DFT results

## intermetallic Fe3CoPdNi in Amm2, No. 38, uniaxial strain ε = +1.5% along [001]
PBE results
net spin moment: 1.76 μB per atom